First-principles data

compound & system & functional & magnetic moment within the GeCl's atomic spheres (at 16.19 fs) [μB] & magnetic moment within the GeCl's atomic spheres (at 31.59 fs) [μB] & magnetic moment within the GeCl's atomic spheres (at 51.39 fs) [μB] & magnetic moment within the GeCl's atomic spheres (at 75.59 fs) [μB] & magnetic moment within the GeCl's atomic spheres (at 101.99 fs) [μB] & magnetic moment within the GeCl's atomic spheres (at 134.99 fs) [μB] \\
\hline
Si$_{0.5}$Ge$_{0.5}$(100)-2×1:H (one per dimer atom) after H→Cl exchange at 4.9 per nm² & recoil ejection of GeCl from the surface, collective outward surface-normal recoil of 7.038 eV on GeCl, 2 Ge-Ge and 1 Ge-Si substrate bonds, Ge 2.06 Å below the highest atom, 1.22 nm² cell, 0 K, one trajectory & r²SCAN molecular dynamics & 0.00 & 0.00 & 0.22 & 0.10 & 0.00 & 0.00 \\